LAK on r2SCAN geometries predicts that a Ga atom (bonded to 5 O at 1.85 to 2.22 Å) in amorphous InGaZnO4 (cooled at 3 K/ps) (defect-free, quenched sample 2) (remark: such values missed their lab check; a learned potential made the glass) has a NQCC C_Q for Ga-71 of -17.7 MHz.